Simulation summary

A vacancy of O next to a vacancy of Zn in InGaZnO4 (P2/m) (with its cations ordered, on the O site with 2 Ga + 2 Zn neighbours at a mean 1.99 Å, net spin 1 μB at charge +1 and 0 μB at charge 0) was studied in HSE06 + one-dimensional multiphonon theory (remark: one charge is never the lowest (negative U); the carrier changes its orbital on the way; other routes probably dominate; depends on where the coupling is taken; such values missed their lab check badly, and real capture can be far faster), where its direct multiphonon electron capture cross-section at 300 K, charge state +1 equals 1e-18 cm², its direct multiphonon electron capture cross-section at 150 K, charge state +1 equals 8.1e-20 cm², its direct multiphonon electron capture cross-section at 450 K, charge state +1 equals 7.4e-18 cm², its electron trapping coefficient at 300 K via direct multiphonon emission, trap charge state +1 prior to capture equals 2.3e-11 cm³/s and its Ea of the electron capture cross section around 300 K, defect initially in charge state +1 equals 0.12 eV.
An O atom (bonded to 3 In and 1 Ga at 1.89 to 2.37 Å) in amorphous In-Ga-Zn-O (In:Ga:Zn = 3:1:2) (defect-free, quenched sample 2) was studied in r2SCAN with semicore states (remark: such values missed their lab check; a learned potential made the glass; the sign means little, as η is near 1), where its ¹⁷O QCC (C_Q) equals 2.38 MHz.
The reaction O-H* + ZrCp(NMe2)3 → O-Zr(C5H5)(NMe2)2* + HNMe2 (first ligand exchange) on hydroxylated monoclinic HfO₂(001) with 7.6 bridging OH/nm² (1.06 nm² cell) was studied in ωB97M-V//r2SCAN+rVV10 (remark: r2SCAN+rVV10 missed its lab check on barriers; a lower path may exist; crowded by its periodic images; includes a rearrangement after desorption), where its overall reaction barrier, maximum energy rise from any state to a subsequent state, including product desorption equals 0.27 eV.
The etch reaction Ir(s) + 2 HCl(g) + 2 PMe3(g) → IrCl2(PMe3)2(g) + H2(g) of crystalline Ir (Fm-3m) was studied in r2SCAN+rVV10, where its ΔE_rxn per atom removed (overall reaction) equals -1.33 eV.
Within r2SCAN+rVV10, acetylacetone (enol) adsorbed on hydroxylated rutile SnO2(110), with 4.7 terminal OH and 4.7 bridging OH per nm² (coverage 0.78 per nm², intact) is found to have a net atoms-in-molecules (Bader) charge on the adsorbate of 0.03 e and an adsorbate-induced shift of the vacuum level of -0.37 eV.
Within harmonic transition-state theory on RPBE//rev-vdW-DF2, the reaction SiCl* → Cl* + Si* on Si/Ti-terminated Ti5Si3(0001) (remark: its magnetic state may differ from rev-vdW-DF2's; the program warned about an electronic state; the barrier may be too low, as DFT didn't follow the whole path) is found to have a log10 of the reverse rate constant in s⁻¹ at 300 °C, per site at unit coverages of 1.6.
Within PBEsol on r2SCAN+rVV10 geometries, a nonpolar o-phase (Pbcn) ZrO₂ (001) film with 6 layers of metal ions and vacuum on both sides (indexed on a 5.0 × 5.6 × 5.2 Å cell, with 1 H2O taken up on each face per 28 Å² cell) (remark: not checked against measurements; the Pbcn crystal isn't quite a minimum; it may have no barrier to the lower form; only metastable) is found to have an excess energy over the bulk monoclinic (P21/c) polymorph and free H₂O molecules at 0 K of 362.6 meV per cation.
Within optB88-vdW//rev-vdW-DF2, Ru(acac)2 adsorbed on Ru(0001) precovered with 15.7 Si per nm² (1.59 nm² cell, acac: acetylacetonate) (remark: the same calculation in rev-vdW-DF2 missed its lab check on clean surfaces; the search may have missed a lower arrangement of the layer) is found to have an energy of formation from Ru(s), CH₄(g), H₂O(g) and H₂(g) of 7.88 eV.
the [CdF₃(H₂O)₃]⁻ anion in water (octahedral, singlet) was studied in ωB97M-V/SMD//B3LYP-D4 with 12 explicit outer waters, where its summed IAO partial charge of the outer waters equals -0.26 e.
The screw-oriented perfect dislocation in aluminium arsenide (AlAs) (No. 216) (Burgers vector 1/2⟨110⟩, line along ⟨110⟩, core structure: shuffle set, in the middle of a six-membered ring, dipole array with cores 20 Å apart) was studied in dielectric-dependent r2SCAN hybrid on r2SCAN geometries (remark: the same calculation in HSE06 missed its lab check), where its HOMO position above bulk Ev, bulk bandgap 2.35 eV equals 0.26 eV and its lowest empty electronic level referenced to the bulk Ev (Eg,bulk = 2.35 eV) equals 2.20 eV.
Hf on Al's site in alpha-Al2O3 (R-3c) (in its lowest form at each charge) was studied in r2SCAN (remark: not checked against measurements), where its lowest diagonal component of the elastic dipole tensor in its principal axes, for charge state +1 and a Fermi level at the valence band edge (positive if it swells the crystal) equals 14.7 eV, its middle eigenvalue of the elastic dipole tensor, charge state +1, EF at the valence band maximum (positive for lattice expansion) equals 14.7 eV and its maximum eigenvalue of the elastic dipole tensor Pij for q = +1 and EF = E_VBM (positive = expansive) equals 19.3 eV.
the gas-phase dissociation ZrF2(OH)2 → ZrF(OH)2 + F was studied in r2SCAN-D4//ωB97X-D3(BJ) (remark: not checked against measurements), where its bond dissociation energy (BDE) at 0 K equals 6.68 eV.
Within HSE06, the F_O defect in a-In-Ga-Zn-O with a cation ratio of In:Ga:Zn = 1:4:1 (at an O site originally bonded to Zn at 1.96 Å, Zn at 1.98 Å, Ga at 2.02 Å, In at 2.17 Å) (remark: a learned potential made the glass; not checked against measurements; one site in one model) is found to have an Ec − ε(+/−) of -0.28 eV.
A B_Si-P_Si pair in quartz (silicon(IV) oxide) (No. 154) (charge 0, atom: P with 4 O at 1.46 to 1.58 Å, part of the defect) was studied in r2SCAN ΔSCF (remark: such values missed their lab check, which had only other elements), where its ΔEB(P 2p) relative to P_Si (q = +1) equals -2.40 eV, its P 2p BE shift due to initial-state effects, relative to the P-on-Si defect at q = +1 equals -2.39 eV and its final-state component of the P 2p CLS (vs. P_Si with q = +1) equals -0.01 eV.
Within B2GP-PLYP-D3(BJ)//ωB97X-D3(BJ), the reaction IrO₂Cl₂(g) + e⁻ → IrOCl₂⁺(g) + O(g) + 2e⁻ (remark: not checked against measurements; spin-contaminated) is found to have a 0 K thermochemical limit for the reaction of 12.52 eV.
Within B3LYP-D4/C-PCM, the second transition state in the aqueous cleavage of the Si-H bond of Si(GeH3)2F-H (a cluster model of SiGe) by HF (3 further explicit waters, etchant at 1 mol/L, associative path; at this point: Si-H breaks and H transfer) is found to have an internuclear distance of the scissile Si–H bond to the leaving group of 1.787 Å and an absolute value of the imaginary frequency of 998 cm^-1.
A Si dangling bond (backed by three Si, a centre of the Pb family) near the interface of Si4O5N2 on Si(001) (0.9 Å into the Si from interface 1, total charge 0, reaction: Si• + H2 → Si-H + H) was studied in HSE06 + transition-state theory with a kT/h prefactor (remark: one path at one site in one model; the released atom ends up bonded, not free; this method missed its lab check), where its log10 k_−1 (k_−1 in s⁻¹, reverse step, ZPE-corrected) at 125 °C equals 9.9 and its log10 k_−1 (k_−1 in s⁻¹, reverse step, ZPE-corrected) at 400 °C equals 11.3.
Tetrakis(dimethylamido)hafnium adsorbed on a full inhibitor layer of pyridine (bound by pyridine → C5H4N* + ½ H2; 4.5 per nm²), less one molecule per cell, on clean (100)-oriented TiN surface (1.78 nm² cell, gas at 10 Pa) was studied in transition-state theory on r2SCAN+rVV10 (remark: not checked against measurements; its electronic state is in doubt; with estimated vibrations), where its log10 θeq of the intact molecule at 250 °C, neglecting reactions equals -9.3.
the dissociation of SiClOCH(CH₂N(CH₃)₂)(CH₃)* into SiOCH(CH₂N(CH₃)₂)(CH₃)* and Cl* on Si-terminated NiSi₂(111) was studied in optB88-vdW//rev-vdW-DF2 (remark: the same calculation in rev-vdW-DF2 missed its lab check), where its reaction barrier measured from the adsorbed reactant equals 0.24 eV.
the polar Pca2₁ phase of ZrO₂ with 3.12 cat.% Ge (stress-free, one quasi-random Zr31GeO64 cell, uniform polarization reversal through the tetragonal structure) was studied in LDA (remark: not checked against measurements), where its polarization reversal barrier equals 23.4 meV per formula unit, its energy of the switched state relative to the initial state, with the dopant sites unchanged equals 0.2 meV per formula unit and its half the switched polarization along c equals 52.4 μC/cm2.
Within DD-RSH-CAM, interstitial Ru in 2H-WS2 (P63/mmc) (remark: a lower state may be missing; less sure for a partly filled d or f shell; this method missed its lab check) is found to have an ε(+/0) − Ev of 0.61 eV, an Ec − ε(+/0) of 1.01 eV, an ε(0/−) − Ev of 1.04 eV and an Ec − ε(0/−) of 0.57 eV.
the As + Ir system (two neutral atoms in free space) (lowest electronic state found, classical scattering by the repulsive part of the potential, by centre-of-mass energy) was studied in scalar-relativistic ωB97M-V (remark: not checked against measurements), where its diffusion cross section at 100 eV equals 4.67 Å², its diffusion cross section at 300 eV equals 3.08 Å², its diffusion cross section at 1000 eV equals 1.75 Å² and its diffusion cross section at 3000 eV equals 0.975 Å².
Within rev-vdW-DF2, Ni(CO)₄ adsorbed on the Ni-precovered (22.4 nm⁻²), Al/Ni-terminated (110) surface of NiAl (0.94 nm² cell) (remark: this method missed its lab check on clean surfaces; the surface itself rearranges; an adsorbed state may be short-lived; it may split as it lands; it binds differently on the clean surface) is found to have a change in adsorbate binding energy from the clean surface (positive = weakened, negative = strengthened) of -2.20 eV.
Within optB88-vdW//r2SCAN+rVV10, the reaction O-H* + Ru(EtCp)2 → O-Ru(EtCp)* + EtCpH (Ru(EtCp)2 = bis(ethylcyclopentadienyl)ruthenium) at a full inhibitor layer of butylphosphonic acid (bound by BuPO3H2 + OH* → PC4H10O3* + H2O; 1.4 per nm²), less one molecule per cell, on amorphous WO3 with 4.1 OH per nm² (a model of tungsten's native oxide) (1.46 nm² cell) (remark: not checked against measurements; from a constrained structure, not a true saddle; one patch of a glass that a learned potential made) is found to have a TS energy relative to separated reactants of -0.58 eV, a surface reaction barrier starting from the adsorbed state of 1.06 eV and a change in transition-state energy due to the inhibitor (inhibited − uninhibited, most favorable site on each) of -0.20 eV.
The reaction Ta-O + HF → Ta-F + H-O of one molecule with one Ta-O bond in amorphous phase of Ta₂O₅ (at one 1.9 Å bond picked as typical, with the attacked Ta bonded to 6 O, and the leaving O to 3 Ta at angles of 125° and 140° to the bond) was studied in r2SCAN+rVV10 (remark: a learned potential made the glass; the molecule splits at another bond first; the attacked bond doesn't fully break), where its ΔZPE of reaction (vs. free molecule + bare glass) equals 0.13 eV.
H at a subsurface interstitial site of the Al/Ir-terminated IrAl(110) surface (the most weakly bound atom of an adsorbed layer of 9.8 H atoms/nm² (5 per cell), with the others left on the surface, most stable site up to 2.15 Å deep) was studied in rev-vdW-DF2 (remark: this method missed its lab check on pure metals), where its energy relative to the adsorbed state H* equals 1.23 eV.
Within r2SCAN+rVV10, the ligand transfer F* + Al(CH3)3 → CH3* + AlF(CH3)2, which hands CH3 to a top Sr atom (originally bonded to 7 F) on SrF₂ (111) (1.29 nm² cell) (remark: not checked against measurements) is found to have a binding energy of the reactant on the surface before reaction (negative if bound) of -1.82 eV.
Within HSE06, a vacancy of O next to interstitial H in hexagonal La2O3 (P-3m1) (charge -2, spin 3/2, on the O site with 4 La at a mean 2.39 Å, about C3v symmetry, nucleus: O with 4 La at 2.31 to 2.46 Å, 2.41 Å from the atom with the most spin, mean of 3 alike) (remark: the ground state is unsure; the sign means little, as η is near 1) is found to have an eQV_zz/h at the ¹⁷O nucleus of 1.16 MHz and a quadrupolar asymmetry parameter ηQ of 0.91.
gaseous LaMe2(OH) (name: hydroxodimethyllanthanum) was studied in ωB97M-V//ωB97X-D3(BJ) (remark: not checked against measurements), where its vertical ionization energy equals 8.07 eV, its adiabatic ionization energy equals 7.15 eV, its EA_vert equals 0.42 eV, its EA (adiabatic) equals 0.48 eV and its vertical electron detachment energy of the anion equals 0.55 eV.
a shorted parallel-plate capacitor made of (0001)-oriented WZ Al₀.₆₇Sc₀.₃₃N and (111)-oriented, titanium-terminated TiN electrodes (8 cation planes thick, ordered alloy with zigzag chains of the rarer cation, at +1% biaxial strain, rock-salt TiN strained to fit the film, abrupt single-domain model) was studied in LDA on r2SCAN+rVV10 geometries (remark: not checked against measurements), where its electric field in the film perpendicular to the interfaces (positive in the polarisation direction) equals 5.2 MV/cm.
Within a collision-limit estimate on ωB97M-V//PBE0-D3(BJ), the gas-phase reaction SiMe3(Me-amd) → SiMe3 + Me-amd (Me-amd: N,N'-dimethylacetamidinato) (remark: not checked against measurements) is found to have a log₁₀ of the upper-bound high-pressure-limit rate coefficient in s⁻¹ at 200 °C of -24.9, a log₁₀ of the upper-bound high-pressure-limit rate coefficient in s⁻¹ at 300 °C of -17.0 and a log₁₀ of the upper-bound high-pressure-limit rate coefficient in s⁻¹ at 400 °C of -11.4.
Within r2SCAN, a pair of substitutional titanium (replacing aluminum) and interstitial oxygen atoms in aluminium (Al) (No. 225) (108-site supercell) (remark: not checked against measurements; the interaction reaches far, so further shells and periodic images may matter; only an order of magnitude, with no vibrational entropy) is found to have a log₁₀ K_pair at 100 °C (dilute-limit equilibrium ratio of pair concentration to the product of isolated-solute concentrations, all per host atom) of 2.4 and a log₁₀ K_pair at 400 °C (dilute-limit equilibrium ratio of pair concentration to the product of isolated-solute concentrations, all per host atom) of 1.8.